DFT results

1. Ga₂SeTe₂, 2D sheet: GGA-PBEsol E_form -0.24 eV/atom
2. orthorhombic Co₃Fe₂Ni in #25: GGA-PBEsol magnetic moment per atom 1.74 μB/atom
3. triclinic Ca₄Mn₂Fe₇O₁₇ in #1: r2SCAN meta-GGA magnetic moment per atom 0.53 μB/atom
4. monoclinic ScInO₃ in #12: GGA-PBE E_form -2.49 eV/atom